In-Ga-O in the amorphous phase (In:Ga at. ratio 1:5), O atom (bonded to 1 In and 2 Ga; 2.65 Å from the defect) at an O vacancy holding one H (charge -1; as H on metal; the missing O was bonded to 1 In and 3 Ga; nearest metals Ga at 1.5 Å, Ga at 2.1 Å, Ga at 2.1 Å, In at 2.3 Å and In at 3.5 Å) / LAK on r2SCAN geometries (remark: such values missed their lab check; a learned potential made the glass; metals trap two of the electrons, and in HSE06 such forms are almost never as stable as charge +1) / ¹⁷O QCC (C_Q): 5.35 MHz
amorphous InGaZnO4 quenched at 270 K/ps, O atom (bonded to 3 In and 1 Zn; 3.94 Å from the defect) at interstitial H (charge -1; as H on metal; nearest metals Ga at 1.6 Å, Zn at 2.3 Å, Zn at 2.5 Å, In at 3.1 Å and Ga at 3.1 Å) / r2SCAN meta-GGA (remark: such values missed their lab check; a learned potential made the glass; usually not the lowest form at this charge) / ¹⁷O QCC (C_Q): -2.20 MHz / asymmetry ηQ of the quadrupole coupling tensor: 0.75
Ga-Zn-O in the amorphous phase (Ga:Zn at. ratio 1:1), O atom (bonded to 1 Ga and 2 Zn; 3.83 Å from the defect) at interstitial H (charge +1; as a hydroxyl; nearest metals Ga at 2.4 Å, Ga at 2.6 Å, Zn at 2.6 Å, Zn at 2.6 Å and Zn at 2.6 Å) / r2SCAN meta-GGA (remark: such values missed their lab check; a learned potential made the glass; includes a lasting rearrangement of the glass; the sign means little, as η is near 1) / ¹⁷O QCC (C_Q): 4.72 MHz / asymmetry ηQ of the quadrupole coupling tensor: 0.90
amorphous In-Ga-Zn oxide (In:Ga:Zn = 2:1:2), O atom (bonded to 1 In, 1 Ga and 1 Zn at 1.91 to 2.07 Å), defect-free, quenched sample 1 / r2SCAN meta-GGA (remark: such values missed their lab check; a learned potential made the glass) / ¹⁷O QCC (C_Q): 5.48 MHz / asymmetry ηQ of the quadrupole coupling tensor: 0.27